Computed values

Formula  Case  Theory  Remark  Effective correlation energy U for charge state 0 [eV]
a-O66.67Ti33.33  Cl at an interstitial site (Cl_i), site average  DFT-HSE06  this method failed its lab check; a learned potential made the glass  -1.25